Calculated properties

[DFT (r2SCAN)] V2CoNiIr2Al2 (P-4m2): V-projected spin moment magnitude from a calculation with spin-orbit coupling = 0.84 Bohr magnetons, Co-projected spin moment magnitude from a calculation with spin-orbit coupling = 1.62 Bohr magnetons, Ni-projected spin moment magnitude from a calculation with spin-orbit coupling = 0.71 Bohr magnetons, total spin moment (SOC included) = 4.10 μB per formula unit
[DFT (r2SCAN)] SnSc4SbN (Cmcm): Sc-projected spin moment magnitude from a calculation with spin-orbit coupling = 0.22 Bohr magnetons, total spin moment (SOC included) = 1.73 μB per formula unit
[DFT (r2SCAN)] BiNb2Ti (Cmcm): Ti-projected spin moment magnitude from a calculation with spin-orbit coupling = 0.84 Bohr magnetons
[r2SCAN+rVV10] Eu2TeI2 (P-3m1): Eu-projected spin moment magnitude from a calculation with spin-orbit coupling = 6.88 Bohr magnetons, total spin moment (SOC included) = 13.96 μB per formula unit
[DFT (r2SCAN)] pyrochlore Os2Ca2O7: Os-projected spin moment magnitude from a calculation with spin-orbit coupling = 1.04 Bohr magnetons
[DFT (r2SCAN)] Au2AgMn (P4/mmm): Mn-projected spin moment magnitude from a calculation with spin-orbit coupling = 4.19 Bohr magnetons, total spin moment (SOC included) = 4.37 μB per formula unit
[r2SCAN+U] TaInMnO6 (P42nm): Mn-projected spin moment magnitude from a calculation with spin-orbit coupling = 2.63 Bohr magnetons
[DFT (r2SCAN)] MgZn2-type Ni3W2Si: Ni-projected spin moment magnitude from a calculation with spin-orbit coupling = 0.44 Bohr magnetons, total spin moment (SOC included) = 1.45 μB per formula unit